Calculated properties

With r2SCAN + Kubo-Greenwood on PBEsol geometries, we obtain for randomly placed Cl atoms on Cu sites in Cu [Fm-3m] (12.0 per 100 lattice sites, atoms at rest, averaged over directions) (remark: the lattice partly rebuilt itself on relaxing; a cell changed shape, which a film might not allow) a residual electrical resistivity of 111 μΩ cm and a residual electrical resistivity normalized by defect concentration of 9.2 μΩ cm per % of sites.

Calculations on randomly placed Al vacancies in CoAl [Pm-3m] (2.8 per 100 lattice sites, or 6% of the Al sites, begun with parallel moments, atoms at rest, averaged over directions, two spin channels in parallel) with r2SCAN + Kubo-Greenwood on PBEsol geometries (remark: the extrapolation to zero broadening is over 20% unsure; spin mixing could raise it; this functional tends to overestimate metals' moments) yield a residual electrical resistivity of 32.2 μΩ cm and a residual electrical resistivity normalized by defect concentration of 11 μΩ cm per % of sites.

Calculations on Pd randomly substituted for Co in cubic cobalt disilicide [Fm-3m, cubic] (36% of Co sites, equivalent to 12.1 per 100 total lattice sites, no thermal vibrations, isotropic average) with LDA + Kubo-Greenwood on PBEsol geometries (remark: the extrapolation to zero broadening is over 20% unsure) yield a residual electrical resistivity of 14.1 μΩ cm and a residual electrical resistivity normalized by defect concentration of 1.2 μΩ cm per % of sites.

Calculations on Si randomly substituted for Al in cubic nickel monoaluminide [Pm-3m, cubic] (50% of Al sites, equivalent to 25.0 per 100 total lattice sites, no thermal vibrations, isotropic average) with LDA + Kubo-Greenwood on PBEsol geometries yield a residual electrical resistivity of 12.9 μΩ cm and a residual electrical resistivity normalized by defect concentration of 0.52 μΩ cm per % of sites.

With LDA + Kubo-Greenwood on PBEsol geometries, we obtain for a-Ni3Si (melt-quenched, FM initial guess, clamped nuclei, spin channels combined in parallel) (remark: the same calculation in PBEsol missed its lab check on glasses; spin mixing could raise it; one sample is partly crystalline; a learned potential made the glass) a ρ_0 of 88.1 μΩ cm.

With PBEsol + Kubo-Greenwood, we obtain for Pt randomly substituted for Mo in cubic molybdenum [Im-3m, cubic] (defect-to-lattice-site ratio 12.0:100, frozen ions, orientationally averaged) a residual electrical resistivity of 55.0 μΩ cm and a residual electrical resistivity normalized by defect concentration of 4.6 μΩ cm per % of sites.

Calculations on chemical (antisite) disorder in cubic ruthenium monoaluminide [Pm-3m, cubic] (long-range order 0.00, with 1 for full order and 0 for random, initialized ferromagnetically, frozen ions, averaged over directions, 1/ρ = 1/ρ↑ + 1/ρ↓) with LDA + Kubo-Greenwood on PBEsol geometries (remark: not checked against measurements; spin mixing could raise it; a cell changed shape, which a film might not allow; it may no longer have this structure; relaxed without spin) yield a residual electrical resistivity of 182 μΩ cm.

With LDA + Kubo-Greenwood on PBEsol geometries, we obtain for Ag randomly substituted for Ta in cubic tantalum metal [Im-3m, cubic] (defect-to-lattice-site ratio 3.0:100, frozen ions, orientationally averaged) a residual electrical resistivity of 13.6 μΩ cm and a residual electrical resistivity normalized by defect concentration of 4.5 μΩ cm per % of sites.

With r2SCAN + Kubo-Greenwood on PBEsol geometries, we obtain for randomly distributed Al vacancies in cubic Al2La [Fd-3m, cubic] (9% of Al sites, equivalent to 5.9 per 100 total lattice sites, no thermal vibrations, isotropic average) a residual electrical resistivity of 105 μΩ cm and a residual electrical resistivity normalized by defect concentration of 18 μΩ cm per % of sites.

With PBEsol + Kubo-Greenwood, we obtain for oxygen atoms inserted at random interstitial positions in cubic Mo3Al [Pm-3n, cubic] (defect-to-lattice-site ratio 3.1:100, frozen ions, orientationally averaged) (remark: not checked against measurements) a residual electrical resistivity of 68.6 μΩ cm and a residual electrical resistivity normalized by defect concentration of 22 μΩ cm per % of sites.